## LiSr4BiTe3 [Pbcm]
DFT-r2SCAN results
clamped-ion permittivity ε_∞ computed with the r2SCAN functional: 6.32